Crystal	Symmetry	Case	Functional	Remark	Density of states within about 0.2 eV of the Fermi energy [states/eV per atom]
Al$_{6}$Cu$_{3}$Sr$_{2}$	P-62m	(10-10) slab, t$_{film}$ = 20.1 Å	rev-vdW-DF2	doubtful	0.359